Simulation summary

DFT (PBEsol) predicts that Ti3SiO8 in #71 (remark: doubtful: the cell and its end members may not have kept one structure) has a mixing enthalpy with respect to P42/mnm TiO2 and P42/mnm SiO2 of 40.99 meV per atom. SCAN predicts that TiSiO4 in I41md (remark: doubtful: it includes the strain energy of another functional's geometry) has a mixing enthalpy with respect to P42/mnm TiO2 and P42/mnm SiO2 of 86.77 meV per atom.